Q: What does r2SCAN+rVV10 give for a free-standing (010) film of 6 cation layers cut from polar orthorhombic (Pca21) ZrO2 (polar axis c, 1×2 cell, bare) (remark: this method missed its lab check)?
A: The bulk-referenced out-of-plane strain between cation planes 1 and 2 (labeled from the higher-vacuum-level side) is 7.5 %, the bulk-referenced out-of-plane strain between cation planes 2 and 3 (labeled from the higher-vacuum-level side) is -3.9 %, the bulk-referenced out-of-plane strain between cation planes 3 and 4 (labeled from the higher-vacuum-level side) is 3.8 %, the bulk-referenced out-of-plane strain between cation planes 4 and 5 (labeled from the higher-vacuum-level side) is 0.0 % and the bulk-referenced out-of-plane strain between cation planes 5 and 6 (labeled from the higher-vacuum-level side) is -3.1 %.